gaseous SiBr3I, name: tribromoiodosilane
functional: PBE0-D3(BJ)//ωB97X-D3(BJ)
vertical ionization potential: 9.69 eV
adiabatic ionisation potential (AIP): 9.52 eV

gaseous TiCl(OH), name: chloro(hydroxo)titanium
functional: PBE0-D3(BJ)//ωB97X-D3(BJ)
remark: not checked against measurements
vertical ionization potential: 7.69 eV
adiabatic ionisation potential (AIP): 7.41 eV
vertical electron affinity: 0.65 eV
electron affinity E(optimized neutral) − E(optimized anion): 0.67 eV
anion VDE: 0.70 eV

gaseous HOCH2CH2OH, name: ethylene glycol
functional: B2GP-PLYP-D3(BJ)//ωB97X-D3(BJ)
vertical ionization potential: 10.66 eV
adiabatic ionisation potential (AIP): 9.54 eV

gaseous Rh(CO)(N2), name: carbonyl(dinitrogen)rhodium
functional: ωB97M-V//ωB97X-D3(BJ)
remark: not checked against measurements
vertical ionization potential: 7.67 eV
adiabatic ionisation potential (AIP): 7.52 eV

gaseous HfCp2(OMe)2, name: bis(cyclopentadienyl)dimethoxohafnium
functional: PBE0-D3(BJ)//ωB97X-D3(BJ)
remark: not checked against measurements
vertical ionization potential: 7.83 eV
adiabatic ionisation potential (AIP): 7.38 eV

gaseous C6H6, name: benzene
functional: B2GP-PLYP-D3(BJ)//ωB97X-D3(BJ)
vertical ionization potential: 9.35 eV
adiabatic ionisation potential (AIP): 9.14 eV

gaseous GaMeBr, name: bromo(methyl)gallium
functional: B2GP-PLYP-D3(BJ)//ωB97X-D3(BJ)
remark: not checked against measurements
vertical ionization potential: 7.91 eV
adiabatic ionisation potential (AIP): 6.82 eV
vertical electron affinity: 1.40 eV
electron affinity E(optimized neutral) − E(optimized anion): 1.92 eV
anion VDE: 2.32 eV

gaseous TiCl3(OAc), name: (acetato)trichlorotitanium
functional: r2SCAN-D4//ωB97X-D3(BJ)
remark: not checked against measurements
vertical ionization potential: 10.56 eV
adiabatic ionisation potential (AIP): 10.02 eV
vertical electron affinity: 1.74 eV
electron affinity E(optimized neutral) − E(optimized anion): 2.24 eV
anion VDE: 2.59 eV

gaseous HfCl2(OH)2, name: dichlorodihydroxohafnium
functional: ωB97M-V//ωB97X-D3(BJ)
remark: not checked against measurements
vertical ionization potential: 11.37 eV
adiabatic ionisation potential (AIP): 10.68 eV
electron affinity E(optimized neutral) − E(optimized anion): 0.20 eV
anion VDE: 2.09 eV

gaseous NiF2, name: nickel difluoride
functional: r2SCAN-D4//ωB97X-D3(BJ)
remark: not checked against measurements
vertical ionization potential: 11.78 eV
adiabatic ionisation potential (AIP): 11.67 eV
vertical electron affinity: 2.04 eV
electron affinity E(optimized neutral) − E(optimized anion): 2.08 eV
anion VDE: 2.34 eV

gaseous ZnEt(vinyl), name: ethyl(vinyl)zinc
functional: r2SCAN-D4//ωB97X-D3(BJ)
remark: not checked against measurements
vertical ionization potential: 8.67 eV
adiabatic ionisation potential (AIP): 8.21 eV

gaseous GeH3(NEt2), name: (diethylamino)germane
functional: r2SCAN-D4//ωB97X-D3(BJ)
remark: not checked against measurements
vertical ionization potential: 7.78 eV
adiabatic ionisation potential (AIP): 7.27 eV

gaseous Ru(CO)3(PH3), name: tricarbonyl(phosphine)ruthenium
functional: B2GP-PLYP-D3(BJ)//ωB97X-D3(BJ)
remark: not checked against measurements
vertical ionization potential: 8.12 eV
adiabatic ionisation potential (AIP): 7.29 eV
vertical electron affinity: 0.85 eV
electron affinity E(optimized neutral) − E(optimized anion): 1.51 eV
anion VDE: 2.60 eV

gaseous CdBr2, name: cadmium dibromide
functional: B2GP-PLYP-D3(BJ)//ωB97X-D3(BJ)
vertical ionization potential: 10.59 eV

gaseous YCl3(AsH3), name: (arsine)trichloroyttrium
functional: ωB97M-V//ωB97X-D3(BJ)
remark: not checked against measurements; an electronic state is unsure
vertical ionization potential: 11.07 eV

gaseous SiH2(iPr), name: dihydrido(isopropyl)silicon
functional: r2SCAN-D4//ωB97X-D3(BJ)
remark: not checked against measurements
vertical ionization potential: 8.13 eV
adiabatic ionisation potential (AIP): 7.04 eV
vertical electron affinity: 0.60 eV
anion VDE: 1.58 eV

gaseous ZnEt2(NMe3), name: diethyl(trimethylamine)zinc
functional: B2GP-PLYP-D3(BJ)//ωB97X-D3(BJ)
remark: not checked against measurements
vertical ionization potential: 7.74 eV
adiabatic ionisation potential (AIP): 6.90 eV

gaseous Mo(C2H4)(CO)4, name: tetracarbonyl(ethylene)molybdenum
functional: PBE0-D3(BJ)//ωB97X-D3(BJ)
remark: not checked against measurements
vertical ionization potential: 7.99 eV
adiabatic ionisation potential (AIP): 7.79 eV
vertical electron affinity: 1.14 eV
electron affinity E(optimized neutral) − E(optimized anion): 1.64 eV
anion VDE: 2.10 eV

gaseous SnF(NH2)2, name: diamidofluorotin
functional: ωB97M-V//ωB97X-D3(BJ)
remark: not checked against measurements
vertical ionization potential: 8.47 eV
adiabatic ionisation potential (AIP): 7.56 eV
vertical electron affinity: 1.89 eV
electron affinity E(optimized neutral) − E(optimized anion): 2.59 eV
anion VDE: 3.20 eV

gaseous CrF, name: chromium monofluoride
functional: PBE0-D3(BJ)//ωB97X-D3(BJ)
remark: not checked against measurements
vertical ionization potential: 8.26 eV
adiabatic ionisation potential (AIP): 8.16 eV
vertical electron affinity: 0.72 eV
electron affinity E(optimized neutral) − E(optimized anion): 0.73 eV
anion VDE: 0.77 eV

gaseous In(OAc), name: (acetato)indium
functional: ωB97M-V//ωB97X-D3(BJ)
remark: not checked against measurements
vertical ionization potential: 8.99 eV
adiabatic ionisation potential (AIP): 8.79 eV
vertical electron affinity: 0.12 eV
electron affinity E(optimized neutral) − E(optimized anion): 0.19 eV
anion VDE: 0.37 eV

gaseous MeN=CH2, name: N-methylmethanimine
functional: ωB97M-V//ωB97X-D3(BJ)
vertical ionization potential: 9.90 eV
adiabatic ionisation potential (AIP): 8.98 eV

gaseous GaHCl, name: chlorohydridogallium
functional: ωB97M-V//ωB97X-D3(BJ)
remark: not checked against measurements
vertical ionization potential: 8.63 eV
adiabatic ionisation potential (AIP): 7.50 eV
vertical electron affinity: 1.44 eV
electron affinity E(optimized neutral) − E(optimized anion): 1.99 eV
anion VDE: 2.39 eV

gaseous MoOBr2, name: dibromooxomolybdenum
functional: PBE0-D3(BJ)//ωB97X-D3(BJ)
remark: not checked against measurements
vertical ionization potential: 9.20 eV
adiabatic ionisation potential (AIP): 8.96 eV
vertical electron affinity: 1.95 eV
electron affinity E(optimized neutral) − E(optimized anion): 2.05 eV
anion VDE: 2.12 eV

gaseous Bi(vinyl)3, name: trivinylbismuth
functional: PBE0-D3(BJ)//ωB97X-D3(BJ)
remark: not checked against measurements
vertical ionization potential: 8.30 eV
adiabatic ionisation potential (AIP): 7.84 eV

gaseous RuH(PF3), name: hydrido(trifluorophosphine)ruthenium
functional: CCSD(T)//ωB97X-D3(BJ)
remark: not checked against measurements
vertical ionization potential: 8.21 eV
adiabatic ionisation potential (AIP): 7.87 eV
vertical electron affinity: 0.96 eV
electron affinity E(optimized neutral) − E(optimized anion): 1.30 eV
anion VDE: 2.38 eV

gaseous AsO(OH)2, name: dihydroxooxoarsenic
functional: r2SCAN-D4//ωB97X-D3(BJ)
remark: not checked against measurements
vertical ionization potential: 10.25 eV
adiabatic ionisation potential (AIP): 9.10 eV
vertical electron affinity: 2.39 eV
electron affinity E(optimized neutral) − E(optimized anion): 3.12 eV
anion VDE: 3.42 eV

gaseous MoOCl(OH), name: chloro(hydroxo)oxomolybdenum
functional: CCSD(T)//ωB97X-D3(BJ)
remark: not checked against measurements
vertical ionization potential: 8.86 eV
adiabatic ionisation potential (AIP): 8.60 eV
vertical electron affinity: 1.46 eV
electron affinity E(optimized neutral) − E(optimized anion): 1.71 eV
anion VDE: 1.82 eV

gaseous Se(CF3)Cl, name: chloro(trifluoromethyl)selenium
functional: PBE0-D3(BJ)//ωB97X-D3(BJ)
remark: not checked against measurements
vertical ionization potential: 9.75 eV
adiabatic ionisation potential (AIP): 9.49 eV
vertical electron affinity: 0.72 eV
electron affinity E(optimized neutral) − E(optimized anion): 2.09 eV
anion VDE: 3.50 eV

gaseous styrene
functional: PBE0-D3(BJ)//ωB97X-D3(BJ)
vertical ionization potential: 8.32 eV
adiabatic ionisation potential (AIP): 8.14 eV

gaseous GeHMeCl, name: chlorohydrido(methyl)germanium
functional: CCSD(T)//ωB97X-D3(BJ)
remark: not checked against measurements
vertical ionization potential: 8.44 eV
adiabatic ionisation potential (AIP): 7.41 eV
vertical electron affinity: 1.37 eV
electron affinity E(optimized neutral) − E(optimized anion): 2.15 eV
anion VDE: 2.79 eV

gaseous NbF2, name: niobium difluoride
functional: ωB97M-V//ωB97X-D3(BJ)
remark: not checked against measurements
vertical ionization potential: 8.06 eV
adiabatic ionisation potential (AIP): 7.93 eV
vertical electron affinity: 1.05 eV
electron affinity E(optimized neutral) − E(optimized anion): 1.11 eV
anion VDE: 1.15 eV